DFT results

formula	symmetry	system	functional	remark	result	experiment
CaVO2	R-3m	temperature: 300	HSE06 hybrid DFT	-	share of the heat-carrying phonons' scattering that is by four-phonon collisions at 300 K by the Boltzmann equation in HSE06 5.5 %; free path beyond which half of the heat is carried at 300 K by the Boltzmann equation in HSE06 47.3 nm	-
CaO	Pm-3m	(221) surface	r2SCAN+rVV10	-	surface energy 0.65 J/m2	CaO (Fm-3m): mean surface energy = 1.3 J/m²
HfSeS	P3m1	-	r2SCAN+rVV10	-	lattice thermal conductivity in its best direction at 300 K by the Boltzmann equation in r2SCAN 14.42 W/(m K)	-
ThCr2Si2-type LaCo2Si2	-	-	r2SCAN meta-GGA	-	largest atomic moment 0.78 μB; magnetisation 0.00 T; size of the spin polarisation at Fermi level 0.00 %; lead of parallel spins over the best other order -12 meV per magnetic atom	-
K5AuCl4	C2/m	-	rev-vdW-DF2	-	volume 31.9 Å³/atom	-
KAu3Cd2	Cmcm	(2 0 1) slab	r2SCAN meta-GGA	-	surface energy 0.61 J/m2	-
Na3Cu2FeO6	C2/m	-	r2SCAN+U	-	bulk modulus 98 GPa	-
CaGeO3 perovskite	Pnma	-	r2SCAN+rVV10	-	largest acousto-optic figure of merit for longitudinal sound 1.87 10⁻¹⁵ s³/kg; largest Brillouin figure n⁷p²/ρv 75.0 10⁻⁹ m² s/kg; change of the mean refractive index with pressure -3.77 10⁻³ per GPa; largest stress-optic coefficient 2.86 per TPa	-
Li2ZnGeSe4	Pc	-	the Wannier-Mott model (on r2SCAN's masses and permittivity)	by the Wannier-Mott model	computed binding energy of the exciton that the optical gap counts 0.11 eV	-
V5Ru2Os	I4/mmm	(1 0 0) slab	r2SCAN+rVV10	-	work function 4.91 eV	-
L-Mg2NF	-	-	r2SCAN meta-GGA	-	distance of the first peak above the first inflection 0.6 eV	-
Ca4In2N	I41/amd	-	r2SCAN meta-GGA	-	net magnetic moment 0.00 μB/atom	-
SrMg2Ga2N4	P4/m	-	HSE06 hybrid DFT	-	computed least direct gap 2.87 eV	-
CuMg2V2O8	P21/c	temperature: 300, mass of: Mg, mass: 63.5	Boltzmann equation in r2SCAN+U, with Mg's mass set to 63.5	without scattering by spins	mean lattice thermal conductivity at 300 K by the Boltzmann equation in r2SCAN+U, with one element's mass changed 6.09 W/(m K); lattice thermal conductivity in its best direction at 300 K by the Boltzmann equation in r2SCAN+U, with one element's mass changed 6.63 W/(m K); lattice thermal conductivity in its worst direction at 300 K by the Boltzmann equation in r2SCAN+U, with one element's mass changed 5.07 W/(m K); ratio of the best direction's lattice thermal conductivity to the worst's at 300 K by the Boltzmann equation in r2SCAN+U, with one element's mass changed 1.31; mean lattice thermal conductivity with one isotope of each element at 300 K by the Boltzmann equation in r2SCAN+U, with one element's mass changed 6.14 W/(m K); lattice thermal conductivity along a at 300 K by the Boltzmann equation in r2SCAN+U, with one element's mass changed 6.51 W/(m K)	-
Ca5Al9	R-3m	-	r2SCAN meta-GGA	-	net magnetic moment 0.00 μB/atom	-
DyIr2Si2	I4/mmm	-	r2SCAN meta-GGA	-	phonon-limited resistivity at 300 K along the best direction in r2SCAN 11.71 μΩ cm; ratio of the highest to the lowest resistivity by direction in r2SCAN 2.22; phonon-limited resistivity at 77 K by Ziman's formula in r2SCAN 2.85 μΩ cm; rise of the phonon-limited resistivity with temperature at 300 K in r2SCAN 0.380 % per K; Drude lifetime of the electrons at 300 K in r2SCAN 13.0 fs; plasma energy in r2SCAN 4.52 eV	-